Crystal, Space group, System, Functional, Formation energy [eV per atom]
SiH2, Cmcm, -, DFT-PBE, 0.03
Ta2Y, Fd-3m, -, DFT-PBE, 0.27
Be2CdMgTe4, I-4, -, DFT-r2SCAN, -0.61
Nb4Ir3B2, Cmmm, no spin, DFT-PBE, -0.60